Computed values

At the PW6B95-D3(BJ)//ωB97X-D3(BJ) level, the bimolecular gas-phase exchange CuCl + Al(C2H5)3 → Cu(C2H5) + Al(C2H5)2Cl (remark: not checked against measurements) shows a transition-state enthalpy at 298 K (relative to the separated reactants, singlet path, step 2 of 2) of -140.4 kJ/mol.